{"formula": "AlB3N4", "sg": "Imm2", "xc": "GFN1-xTB (tight binding)", "remark": "doubtful: it relaxed to a cell whose proportions differ from the given one's by over 8%", "average volume per atom [Å3/atom]": 11.6}
{"formula": "Zr2TiC3", "sg": "P-3m1", "xc": "MACE-MPA-0 (machine-learned potential)", "ΔEf [eV atom⁻¹]": -0.82}
{"formula": "LiCuCl2", "sg": "R-3m", "case": "at 12 GPa", "xc": "MACE-MPA-0 (machine-learned potential)", "average volume per atom [Å3/atom]": 14.2}
{"formula": "KO3Br", "sg": "R3m", "xc": "GW (G₀W₀@PBE)", "calculated VBM–CBM gap [eV]": 6.60}
{"formula": "alpha-elemental chromium", "lab value": "shear modulus = 115.3 GPa (bcc), Young's modulus = 279 GPa (300 K, bulk), C11 = 346 GPa (single crystal), C12 = 67 GPa (bcc)", "xc": "DFT (r2SCAN)", "DOS near EF (about ±0.2 eV) [states/eV per atom]": 0.614, "mean carrier speed at the Fermi energy [10⁵ m/s]": 5.709, "polycrystalline shear modulus in the Voigt-Reuss-Hill approximation [GPa]": 131.9, "isotropic Young's modulus in the Voigt–Reuss–Hill (VRH) scheme [GPa]": 342.9, "C11 [GPa]": 554.7, "C12 [GPa]": 150.1}
{"formula": "Zn5LiO3F5", "sg": "R3m", "xc": "SevenNet-0 (machine-learned potential)", "average volume per atom [Å3/atom]": 12.0}
{"formula": "TiLa2MgO6", "sg": "P4/mmm", "xc": "DFT (PBEsol)", "cell length a [Å]": 3.882, "c-axis lattice parameter [Å]": 7.832, "ρ_calc [g/cm^3]": 6.275, "average nearest-neighbour interatomic distance [Å]": 2.065}
{"formula": "ZrSi2O6", "sg": "C222", "case": "at p = 8 GPa", "xc": "DFT (PBEsol)", "average volume per atom [Å3/atom]": 15.8}
{"formula": "SrYCo4C4", "sg": "F222", "xc": "DFT (PBEsol)", "average volume per atom [Å3/atom]": 11.3}
{"formula": "ordered Ta1.5Nb1.5Si2", "sg": "Amm2", "xc": "DFT (PBE)", "cell length a [Å]": 3.520, "b lattice parameter [Å]": 9.530, "c-axis lattice parameter [Å]": 9.515, "ρ_calc [g/cm^3]": 9.716, "average nearest-neighbour interatomic distance [Å]": 2.549, "shortest Ta nearest-neighbour distance [Å]": 2.604}
{"formula": "ordered Mg0.75Cd0.125Zn0.125O", "sg": "P2/m", "case": "+1% biaxial strain parallel to (010)", "xc": "vdW-DF-C09", "average volume per atom [Å3/atom]": 10.2}
{"formula": "zirconium(IV) silicate (ZrSiO4)", "sg": "P312", "lab value": "ZrSiO4 (α, I41/amd): formation enthalpy = -2031.2 kJ/mol, or -3.5087 eV/atom (298 K)", "xc": "revPBE", "remark": "doubtful: it includes the strain energy of another functional's geometry", "ΔEf [eV atom⁻¹]": -2.94}